| Crystal | Symmetry | System | Method | Remark | Result | experiment |
|---|---|---|---|---|---|---|
| ScAlN2 | R-3m, #166 | N-site Si, x_Si = 25% | PBE | - | unit-cell parameter a 3.059 Å; c-axis length 17.30 Å; average distance from the dopant site to its 6 nearest neighbors 2.753 Å; ΔV_atom/V_atom 16.79 % | - |
| dimanganese antimonide | P4/nmm, #129 | - | PBEsol | not the ground state | unit-cell parameter a 3.872 Å; c-axis length 6.285 Å; mass per unit volume 8.162 g/cc; average nearest-neighbor distance ⟨d_NN⟩ 2.644 Å; minimum interatomic distance 2.639 Å | a = 4.1 Å, density = 6.99 g/cm³ (tetragonal) |
| tungsten trioxide | Im-3, #204 | W-site Nb, x_Nb = 25% | PBE | - | unit-cell parameter a 7.725 Å; average distance from the dopant site to its 6 nearest neighbors 1.971 Å; ΔV_atom/V_atom 2.239 % | - |
| ScNi2Si2 | I4/mmm, #139 | Ni-site Co, x_Co = 25% | PBE | - | unit-cell parameter a 3.801 Å; c-axis length 9.637 Å; average distance from the dopant site to its 4 nearest neighbors 2.260 Å; ΔV_atom/V_atom -0.590 % | - |